Simulation summary

ordered Zr0.25Ti0.75S2 (space group C2/m, #12)
functional: r2SCAN+D3(BJ)
energy relative to the R-3m order: -0.215 meV/atom

ScZrP2 (space group Fd-3m)
functional: MS-B86bl
remark: doubtful: it includes the strain energy of another functional's geometry
energy relative to the R-3m order: 0.030 meV/atom

CaZrN2 (space group R-3m, #166), P2/m ordering, 50% unlike pairs
functional: optB86b-vdW
remark: doubtful: it includes the strain energy of another functional's geometry
energy relative to the R-3m order: -0.005 meV/atom

Y2BiTe (space group P4/mmm, #123)
functional: TM
remark: doubtful: it includes the strain energy of another functional's geometry
energy relative to the R-3m order: -5.737 meV/atom

ordered LaP0.5As0.5 (space group Fd-3m, #227)
functional: BEEF-vdW
remark: doubtful: it includes the strain energy of another functional's geometry
energy relative to the R-3m order: -0.036 meV/atom

IrCo2AgAl4 (space group C2)
functional: r2SCAN
remark: doubtful: it includes the strain energy of another functional's geometry
energy relative to the R-3m order: -6.681 meV/atom

CaGeTe2 (space group Imma, #74)
functional: LDA
remark: doubtful: it includes the strain energy of another functional's geometry
energy relative to the R-3m order: -8.123 meV/atom

Na2BrI (space group Imma)
functional: r2SCAN
energy relative to the R-3m order: 5.939 meV/atom

Pt3PdSe8 (space group P2/m, #10)
functional: r2SCAN+D3(BJ)
energy relative to the R-3m order: -0.016 meV/atom

La2AsBi (space group P4/mmm, #123)
functional: PET-OMAD-S (machine-learned potential)
energy relative to the R-3m order: 69.02 meV/atom

LaTlS2 (space group P2/m, #10), P2/m ordering, 67% unlike pairs
functional: MACE-MPA-0 (machine-learned potential)
energy relative to the R-3m order: 201.8 meV/atom

ordered LaAs0.5Sb0.5 (space group Fd-3m, #227)
functional: PBEsol
energy relative to the R-3m order: 0.373 meV/atom

TiAg (space group Fd-3m, #227)
functional: PBEsol+SOC
remark: doubtful: it includes the strain energy of another functional's geometry
energy relative to the R-3m order: 123.1 meV/atom

Ba2PdS (space group P4/mmm, #123)
functional: PET-OMat-S (machine-learned potential)
energy relative to the R-3m order: -4.528 meV/atom

LaLuP2 (space group R-3m), P2/m order with 50% unlike pairs
functional: MACE-MPA-0 (machine-learned potential)
energy relative to the R-3m order: 0.001 meV/atom

ordered Sn0.5Ge0.5Se (space group Fd-3m, #227)
functional: OFR2
energy relative to the R-3m order: 0.119 meV/atom